Calculated properties

bixbyite indium oxide, Fe_{In} defect, charge 0, spin 5/2, on the In site with 6 O at a mean 2.19 Å, about C2 symmetry, nucleus: In with 6 O at 2.12 to 2.24 Å, 3.35 Å from the atom with the most spin, mean of 2 alike
functional: DD-PBE0 on HSE06 geometries
remark: the isotropic part lacks core polarization
¹¹⁵In isotropic hyperfine constant: -1.29 MHz
axial hyperfine parameter b for indium-115 (with A∥ = a + 2b): 0.45 MHz